Simulation summary

1. oxygen vacancy with 2 incorporated hydrogen atoms near the interface of amorphous HfO$_2$ on amorphous In$_2$O$_3$, within non-crystalline In$_2$O$_3$, 1.3 Å from interface no. 1: HSE06 (remark: one site in one model; one charge is only metastable; the glass itself may hold the carrier; the passivant doesn't stay bonded at the defect; a nearby site is lower; a lower state of another sort isn't counted; this method missed its lab check) +4/+2 trap level above the valence band edge of amorphous In$_2$O$_3$ 2.53 eV